Simulation summary

Crystal, Symmetry, Theory, Result
Ba3Ag2Au4 intermetallic, "C2/m, no. 12", DFT (r2SCAN), elastic constant (C11) 68.5 GPa; elastic constant (C12) 43.3 GPa; elastic constant (C13) 27.8 GPa; elastic constant (C22) 86.7 GPa; elastic constant (C23) 43.0 GPa; elastic constant (C33) 70.2 GPa
YCu8In3 intermetallic, "R3m, no. 160", DFT (r2SCAN), absorption of a small sphere in water (400 to 700 nm) 14 μm²/μm³; absorption of a small sphere in water (700 to 1350 nm) 3.0 μm²/μm³